Calculated properties

When AcSi₄Th (space group P6/mmm, #191) is calculated with r2SCAN+rVV10, the magnetic moment per atom is 0.00 μB/atom.
When FO₄ScW (space group C2/c, #15) is calculated with r²SCAN, the magnetic moment per atom is 0.00 μB/atom.
We ran vdW-DF-cx on BaHCl (space group P4/nmm) and found that its magnetic moment per atom is 0.00 μB/atom.
We ran r2SCAN+rVV10 on HfS₃ (space group P2₁/m, #11) and found that its magnetic moment per atom is 0.00 μB/atom.
When OsRh₃ (space group P4/mmm, #123) is calculated with PBE, the magnetic moment per atom is 0.00 μB/atom.
When BGa₂In₂Pt₆ (space group R3̄m, #166) is calculated with r²SCAN, the magnetic moment per atom is 0.00 μB/atom.
We ran r²SCAN on AlFe (space group P4/mmm, #123) and found that its magnetic moment per atom is 0.00 μB/atom.
When Br₃InMg (space group Pnma, #62) is calculated with HSE06, the magnetic moment per atom is 0.00 μB/atom.
When melilite-type Be₂O₇SiY₂ is calculated with r²SCAN, the magnetic moment per atom is 0.00 μB/atom.
When GePaPt₃ (space group P4mm, #99) is calculated with r²SCAN (remark: the magnetic order is undecided), the magnetic moment per atom is 0.05 μB/atom.
We ran r²SCAN on O₂Sc₂Se (space group P6₃/mmc, #194) and found that its magnetic moment per atom is 0.00 μB/atom.
When cubic Cl₃CsHg (space group Pm3̄m, #221) is calculated with HSE06+D3, the magnetic moment per atom is 0.00 μB/atom.
When Er2NiTe2 (space group P-4m2) is calculated with r²SCAN (remark: 4f moments left out), the magnetic moment per atom is 0.00 μB/atom.
We ran r²SCAN on BaCuPt (space group P6₃/mmc, #194) and found that its magnetic moment per atom is 0.00 μB/atom.
When orthorhombic Al₂O₁₂W₃ is calculated with r²SCAN, the magnetic moment per atom is 0.00 μB/atom.
We ran r2SCAN+rVV10 on Hf₂Te (space group C2/m, #12) and found that its magnetic moment per atom is 0.00 μB/atom.
When CaCsSb (space group P4/nmm, #129) is calculated with r2SCAN+rVV10, the magnetic moment per atom is 0.00 μB/atom.
When RhVO4 (space group Pnma) is calculated with LDA, the magnetic moment per atom is 0.00 μB/atom.
We ran r²SCAN on Na2Si3O7 (space group C2/c) and found that its magnetic moment per atom is 0.00 μB/atom.
When CuHg₃Te₄ (space group I4̄2m, #121) is calculated with PBE, the magnetic moment per atom is 0.00 μB/atom.
When Ca₂Cu₂NaSi₂ (space group Immm, #71) is calculated with r²SCAN, the magnetic moment per atom is 0.00 μB/atom.
We ran r²SCAN on Li₂MgN₄Ti₂ (space group R3m, #160) and found that its magnetic moment per atom is 0.00 μB/atom.
We ran r2SCAN+rVV10 on CsN3 (space group C2/m) and found that its magnetic moment per atom is 0.00 μB/atom.
When SeSiTh (space group Imm2, #44) is calculated with HSE06, the magnetic moment per atom is 0.00 μB/atom.